Calculated properties

r²SCAN+rVV10 gives a Zn atom (in C2H5Zn; bonded to C, and to 3 Ru of the surface) of the adsorbed product of the step ZnEt2 → ZnEt* + Et* on O-precovered Ru(0001) (0.25 ML, hcp sites, 2×2) (coverage = 0.99/nm2) (remark: the product may have lower forms) a bond length Zn-C of 1.95 Å, a shortest bond length Zn-Ru (to the surface) of 2.59 Å, a longest bond length Zn-Ru (to the surface) of 2.69 Å and a height above the adsorbate-free surface's top heavy atom of 1.0 Å.